We ran r2SCAN meta-GGA on tellurium dioxide in C2 and found that its εs is 17.3. In experiments on TeO2 (P41212), the static permittivity is 23.4 (single crystal, 298 K).